{"compound": "NaRb3H4", "space_group": "Pmmm", "system": "-1% uniaxial strain along [010]", "method": "DFT (PBE)", "lattice constant a [Å]": 4.021, "lattice constant b [Å]": 5.780, "lattice constant c [Å]": 8.249, "density [g/cm³]": 2.455, "mean distance to the nearest neighbour [Å]": 2.780, "shortest distance from Rb to its first shell of neighbours [Å]": 2.810}
{"compound": "WHfTe4", "space_group": "P3m1, No. 156", "system": "at 2 GPa", "method": "rev-vdW-DF2", "lattice constant a [Å]": 3.699, "lattice constant c [Å]": 13.35, "density [g/cm³]": 9.164, "mean distance to the nearest neighbour [Å]": 2.798, "shortest distance from Te to its first shell of neighbours [Å]": 2.760, "longest distance from Te to its first shell of neighbours [Å]": 2.842}
{"compound": "Zr2SnPtS8", "system": "ultrathin sheet", "method": "DFT (PBE)", "lattice constant a [Å]": 7.287, "lattice constant b [Å]": 12.56, "mean distance to the nearest neighbour [Å]": 2.481, "height between the outermost atoms [Å]": 2.992}
{"compound": "W6Mo", "space_group": "Fmmm, No. 69", "system": "-2% biaxial strain in the (010) plane", "method": "DFT (PBEsol)", "lattice constant a [Å]": 3.087, "lattice constant b [Å]": 4.536, "lattice constant c [Å]": 30.61, "density [g/cm³]": 18.58, "mean distance to the nearest neighbour [Å]": 2.674, "shortest distance from W to its first shell of neighbours [Å]": 2.665}
{"compound": "MgZn2O3", "space_group": "Cmc21, No. 36", "system": "+1% biaxial strain in the (010) plane", "method": "DFT (PBE)", "lattice constant a [Å]": 3.332, "lattice constant b [Å]": 16.87, "lattice constant c [Å]": 5.311, "density [g/cm³]": 4.517, "mean distance to the nearest neighbour [Å]": 1.999, "shortest distance from O to its first shell of neighbours [Å]": 1.988}
{"compound": "CoPd2Ni", "space_group": "P4/mmm, No. 123", "system": "-1.5% biaxial strain in the (110) plane", "method": "DFT (PBE)", "lattice constant a [Å]": 3.823, "lattice constant c [Å]": 3.581, "density [g/cm³]": 10.49, "mean distance to the nearest neighbour [Å]": 2.619, "shortest distance from Co to its first shell of neighbours [Å]": 2.619, "longest distance from Co to its first shell of neighbours [Å]": 2.744}
{"compound": "Mn2CoNi", "space_group": "Pmmm, No. 47", "method": "DFT (PBE)", "lattice constant a [Å]": 2.511, "lattice constant b [Å]": 3.552, "lattice constant c [Å]": 5.026, "density [g/cm³]": 8.429, "mean distance to the nearest neighbour [Å]": 2.490, "shortest distance from Ni to its first shell of neighbours [Å]": 2.511}
{"compound": "LaCo3Sn7", "space_group": "R-3c, No. 167", "method": "DFT (PBE)", "lattice constant a [Å]": 8.511, "lattice constant c [Å]": 22.05}